Simulation summary

r2SCAN, for its lowest face run on Rb2Zr21O6N18 in P-62m finished: surface energy = 0.14 J/m², work function = 2.31 eV
r²SCAN run on ReGe2 in C2/m finished: bulk modulus = 172 GPa
HSE06 run on SrCaAgIO6 in Pc finished: volume = 13.9 Å³/atom
r²SCAN run on Fe2Ni13Te in P4/mmm finished: volume = 11.3 Å³/atom
r²SCAN run on K2Cu2HfTe4 in P42/mcm finished: net moment = 0.00 μB/atom
HSE06 run on TlGaTe2 in C2/c finished: net moment = 0.00 μB/atom
r²SCAN run on OsIr3Al5 in I4mm finished: density = 12.25 g/cm³, energy above competing phases = 51 meV/atom, cohesive energy = 6.13 eV/atom, states at Fermi level = 0.20 per eV per atom
r2SCAN+rVV10, against HSE06's band edges run on AgAu2TaTe4 in P-42m, interstitial H finished: defect's donor level, below the conduction-band bottom = 1.36 eV, defect's acceptor level, above the valence-band top = 0.28 eV, defect's deepest level, from the nearer band edge = 0.28 eV, formation energy of interstitial H⁺ at the valence-band top = 1.50 eV
r²SCAN run on Ti4PbC3 in R-3m finished: energy of formation = -0.84 eV/atom
r²SCAN run on Co3RhSn4 in P-62m finished: largest atomic moment = 1.25 μB, magnetisation = 0.00 T, size of the spin polarisation at Fermi level = 0.00 %, lead of parallel spins over the best other order = -31 meV per magnetic atom
r2SCAN+rVV10 run on TiSb2 in Pnma, (101) slab finished: work function = 4.33 eV
r²SCAN run on Ir2B in Pnnm finished: shear modulus = 78 GPa, Young's modulus = 216 GPa